Computed values

Within GGA-PBE, a neutral barium vacancy (V$_\text{Ba}$) (site 1 of 2) in Ti$_2$TaBa$_3$O$_9$ in P-3m1 (30-atom cell) is found to have a mean outward shift of the defect site's first shell of neighbours of 0.028 Å and a largest shift of a host atom of 0.248 Å.
A neutral Al-on-Sb antisite (site 1 of 2) in AuAlSb4O12 in P2/m (36-atom cell) was studied in GGA-PBE, where its mean outward shift of the defect site's first shell of neighbours equals -0.043 Å and its largest shift of a host atom equals 0.518 Å.
A neutral N vacancy (next to 4 Al) in InGa2Al2N5 in Cm (30-atom cell) was studied in r²SCAN, where its mean outward shift of the defect site's first shell of neighbours equals 0.071 Å and its largest shift of a host atom equals 0.108 Å.
A neutral nickel vacancy (V$_\text{Ni}$) in NiCoSi$_4$ in R-3m (24-atom cell) was studied in LDA, where its mean outward shift of the defect site's first shell of neighbours equals -0.060 Å and its largest shift of a host atom equals 0.079 Å.
A neutral Ge vacancy (site 2 of 3) in SiGe3 in P-6m2 (32-atom cell) was studied in GGA-PBEsol, where its mean outward shift of the defect site's first shell of neighbours equals -0.589 Å and its largest shift of a host atom equals 2.113 Å.
Within GGA-PBEsol, a neutral S vacancy (3-fold site) in Na2Be3S4 in P-6m2 (27-atom cell) is found to have a mean outward shift of the defect site's first shell of neighbours of -0.238 Å and a largest shift of a host atom of 0.238 Å.
A neutral niobium vacancy (V$_\text{Nb}$) (site 2 of 2) in Nb$_2$TaHfN$_4$ in P3m1 (32-atom cell) was studied in r²SCAN, where its mean outward shift of the defect site's first shell of neighbours equals 0.061 Å and its largest shift of a host atom equals 0.083 Å.
Within r²SCAN, a neutral antimony vacancy (V$_\text{Sb}$) (site 2 of 2) in In$_2$PSb in P3m1 (32-atom cell) is found to have a mean outward shift of the defect site's first shell of neighbours of -0.266 Å and a largest shift of a host atom of 0.558 Å.
A neutral gallium vacancy (V$_\text{Ga}$) (site 1 of 2) in γ-gallium selenide in R3m (under +2% of biaxial strain in the (0001) plane, 28-atom cell) was studied in PBE+D3(BJ), where its mean outward shift of the defect site's first shell of neighbours equals 0.291 Å and its largest shift of a host atom equals 1.492 Å.
A neutral oxygen vacancy (V$_\text{O}$) (next to 1 Ir and 2 Rh) in IrRhO$_4$ in Cmmm (24-atom cell) was studied in GGA-PBE, where its mean outward shift of the defect site's first shell of neighbours equals -0.064 Å and its largest shift of a host atom equals 0.065 Å.
Within GGA-PBEsol, a neutral hafnium-on-tantalum antisite (Hf$_\text{Ta}$) in TaHfC$_2$ in R-3m (28-atom cell) is found to have a mean outward shift of the defect site's first shell of neighbours of 0.031 Å and a largest shift of a host atom of 0.032 Å.
Within GGA-PBEsol, a neutral indium vacancy defect in indium gallium aluminum oxide In2GaAlO6 in No. 187 (30-atom host supercell) is found to have a mean outward shift of the defect site's first shell of neighbours of 0.249 Å and a largest shift of a host atom of 0.266 Å.
Within GGA-PBEsol, a neutral indium vacancy (V$_\text{In}$) (site 1 of 3) in GaIn$_3$N$_4$ in P3m1 (32-atom cell) is found to have a mean outward shift of the defect site's first shell of neighbours of 0.181 Å and a largest shift of a host atom of 0.283 Å.
Within GGA-PBEsol, a neutral Ga vacancy in YGaO3 in R32 (40-atom cell) is found to have a mean outward shift of the defect site's first shell of neighbours of 0.195 Å and a largest shift of a host atom of 1.155 Å.
Within GGA-PBEsol, a neutral oxygen vacancy (V$_\text{O}$) (next to 3 Ga) in IGZO (InGaZnO$_4$) in R3m (28-atom cell) is found to have a mean outward shift of the defect site's first shell of neighbours of -0.098 Å and a largest shift of a host atom of 0.112 Å.
A neutral Cu vacancy in WCu in P4/mmm (32-atom cell) was studied in GGA-PBE, where its mean outward shift of the defect site's first shell of neighbours equals -0.035 Å and its largest shift of a host atom equals 0.106 Å.